Computed values

* the gas-phase reaction Hacac → CH3CCC(CH3)O + H2O, Hacac: acetylacetone (enol): CCSD(T)//PBE0-D3(BJ) (remark: the same calculation in ωB97M-V missed its lab check on main-group barriers) ΔH‡ at 298 K for one step 367.5 kJ mol⁻¹